Computed values

According to DD-RSH-CAM with spin-orbit coupling, chalcopyrite-type ZnGeP2 has a calculated DD-RSH-CAM minimum direct gap minus fundamental gap of 0.12 eV.
According to DD-RSH-CAM with spin-orbit coupling, rhombohedral Sc2Te3 in R-3m, No. 166 has a calculated DD-RSH-CAM minimum direct gap minus fundamental gap of 0.90 eV.
According to DD-RSH-CAM with spin-orbit coupling, trigonal Sc2WO6 in P321, No. 150 has a calculated DD-RSH-CAM minimum direct gap minus fundamental gap of 0.12 eV.
According to DD-RSH-CAM with spin-orbit coupling, hexagonal Ca2MgTe3 in P6_3/mcm, No. 193 has a calculated DD-RSH-CAM minimum direct gap minus fundamental gap of 0.00 eV.
According to DD-RSH-CAM with spin-orbit coupling, cubic Hg3ZnS4 in P-43m, No. 215 has a calculated DD-RSH-CAM minimum direct gap minus fundamental gap of 0.00 eV.
According to DD-RSH-CAM with spin-orbit coupling, R-Nb2O5 has a calculated DD-RSH-CAM minimum direct gap minus fundamental gap of 0.76 eV.
According to DD-RSH-CAM with spin-orbit coupling, SrY2Ga2O5S2 in I4/mmm has a calculated DD-RSH-CAM minimum direct gap minus fundamental gap of 0.00 eV.
According to DD-RSH-CAM, monoclinic Na2CS3 in C2/c, No. 15 has a calculated DD-RSH-CAM minimum direct gap minus fundamental gap of 0.48 eV.
At the DD-RSH-CAM with spin-orbit coupling level, monoclinic Sr2Mg3Se5 in P2/m, No. 10 shows a calculated DD-RSH-CAM minimum direct gap minus fundamental gap of 0.00 eV.
According to DD-RSH-CAM with spin-orbit coupling, orthorhombic CdBeTe2 in Pna2_1, No. 33 has a calculated DD-RSH-CAM minimum direct gap minus fundamental gap of 0.00 eV.
At the DD-RSH-CAM level, orthorhombic MgBe3S4 in Pmn2_1, No. 31 shows a calculated DD-RSH-CAM minimum direct gap minus fundamental gap of 0.17 eV.
At the DD-RSH-CAM with spin-orbit coupling level, monoclinic Li2HgSiO4 in Pc, No. 7 shows a calculated DD-RSH-CAM minimum direct gap minus fundamental gap of 0.09 eV.